r²SCAN-D4//ωB97X-D3(BJ) run on gas-phase ion-pair dissociation e⁻ + CrO₂I₂ → CrOI₂⁺ + O⁻ + e⁻ (remark: not checked against measurements; the double hybrid and the other functionals disagree; a ground state's spin is unsure) finished: 0 K thermochemical limit for the reaction = 12.85 eV
rev-vdW-DF2//PBE0-D3(BJ) run on gas-phase reaction SiCl3N(C(CH3)(NCH(CH3)2))(CH(CH3)2) → SiCl3NHCH(CH3)2 + CH3CH(CH3)NCCH2 (remark: not checked against measurements) finished: reaction enthalpy at 298 K = 132.2 kJ/mol
scalar-relativistic MP2 run on an isolated pair of neutral O and Mg atoms, lowest electronic state found, head-on collision, by centre-of-mass energy (remark: not checked against measurements) finished: minimum interatomic separation R_min in a collision at 10 eV = 1.158 Å, minimum interatomic separation R_min in a collision at 30 eV = 0.961 Å, minimum interatomic separation R_min in a collision at 100 eV = 0.674 Å, minimum interatomic separation R_min in a collision at 300 eV = 0.4762 Å, minimum interatomic separation R_min in a collision at 1000 eV = 0.3029 Å, minimum interatomic separation R_min in a collision at 3000 eV = 0.1723 Å
LDA + Landauer transport run on Co substituting for Si at the (112)[1-10] symmetric tilt grain boundary in C11b MoSi2, 1.22 solute atoms per nm² (remark: the same calculation in r2SCAN missed its lab check on pure metals' clean boundaries; what a magnetic solute adds depends strongly on the functional; the functionals differ on the solute's moment; may not be converged; sensitive to the cell, as the crystal has few channels; its magnetic state is unsure) finished: increase in resistance-area product over the clean boundary = 22.0 fΩ m², specific resistance (resistance × area) = 35.7 fΩ m², ⟨R⟩, average electron reflection probability = 83.8 %, area-normalised Landauer conductance, G/A = 0.02348 ×10¹⁵ S/m²